| crystal | space group | method | result |
|---|---|---|---|
| Ga7Ag3Mg | #156 | DFT (r2SCAN) | reflectance (450 nm) 83 %; reflectance (550 nm) 84 %; reflectance (633 nm) 83 %; reflectance (650 nm) 83 % |
| ZnPtPdTi | #216 | DFT (r2SCAN) | states at Fermi level with spin-orbit coupling 0.63 per eV per atom |